First-principles data

an extra V atom in amorphous SiO2, charge 0, mean over cells' lowest sites by r²SCAN+rVV10 on r²SCAN geometries (remark: not checked against measurements; a learned potential made the glass) -> solution energy referenced to bulk V 2.62 eV, solution energy relative to an isolated V atom -2.29 eV
CoSi2 (Fm-3m), Li-on-Co substitution by RPBE on r²SCAN geometries (remark: not checked against measurements) -> solution energy of Li relative to bulk Li and bulk Co 2.29 eV
Sr dissolved interstitially in a-SiCN:H with 39% H, charge state 0, averaged over the lowest-energy site in each cell by DD-PBE0 on r²SCAN geometries (remark: not checked against measurements; the glass is a bond-switching model) -> solution energy relative to an isolated Sr atom -2.27 eV
Cu atom inserted into amorphous TiO2, charge q = +2, E_F − E_VBM = E_g/2, mean of the per-cell minimum-energy sites by HSE06 on r²SCAN geometries (remark: not checked against measurements; a learned potential made the glass) -> solution energy relative to an isolated Cu atom -4.27 eV
porous organosilicate glass (SiCOH) with a CH3:Si ratio of 2:3 (Si27C18O45H54 model), one NH3 molecule, guest in the most stable position of one cell, its centre 2.77 Å from the nearest atom of the empty glass, nearest guest–host pair H–O at 2.31 Å by r²SCAN+rVV10 (remark: not checked against measurements; the glass is a bond-switching model) -> solution energy E_sol (gas-phase reference, negative = bound) -0.44 eV, solution-energy zero-point correction ΔE_ZPE 0.06 eV
an extra Ag atom in amorphous Ti38B25N37, relaxed from the largest voids, mean over sites by RPBE on r²SCAN geometries (remark: not checked against measurements; a learned potential made the glass) -> solution energy referenced to bulk Ag 2.03 eV
V (Im-3m), H–vacancy complex, H coordinated by 5 V, vacancy formation energy included, H referenced to gas-phase H2 by PBEsol on rescaled r²SCAN geometries (remark: not checked against measurements; run without spin, though r2SCAN would give the crystal moments) -> solution energy E_sol excluding zero-point energy 1.68 eV, energy of dissolution (r2SCAN ZPVE included) 1.74 eV
bond-switching model of amorphous SiO2 at normal density, one He atom, guest in the most stable position of one cell, its centre 3.07 Å from the nearest atom of the empty glass, nearest guest–host pair He–O at 3.08 Å by r²SCAN+rVV10 (remark: not checked against measurements; the glass is a bond-switching model) -> solution energy E_sol (gas-phase reference, negative = bound) -0.04 eV, solution-energy zero-point correction ΔE_ZPE 0.01 eV
CoAl (Pm-3m), one S atom captured by the Co monovacancy, S adjacent to 8 Al and 6 Co, including the cost of creating the vacancy, H2S as S source with H2 as by-product, elemental reservoir for the removed Co by r²SCAN+rVV10 on rescaled r²SCAN geometries (remark: not checked against measurements; run without spin, though r2SCAN would give the crystal moments) -> solution energy E_sol excluding zero-point energy 3.41 eV, energy of dissolution (r2SCAN ZPVE included) 3.30 eV
Si4O5N2 (amorphous), one CO2 molecule, guest in the most stable position of one cell, its centre 2.58 Å from the nearest atom of the empty glass, nearest guest–host pair C–O at 2.68 Å by r²SCAN on r²SCAN+rVV10 geometries (remark: not checked against measurements; a learned potential made the glass; for the intact gas, which may also react with the glass) -> solution energy E_sol (gas-phase reference, negative = bound) 0.04 eV
Cu atom inserted into amorphous Zr41Si11N48, starting positions at the largest voids, after relaxation, mean over sites by PBEsol on r²SCAN geometries (remark: not checked against measurements; a learned potential made the glass) -> solution energy referenced to bulk Cu 0.44 eV
an extra Ta atom in amorphous Ta50C25N25, relaxed from the largest voids, mean over sites by RPBE on r²SCAN geometries (remark: not checked against measurements; a learned potential made the glass; the glass settled further at some sites) -> solution energy referenced to bulk Ta -0.19 eV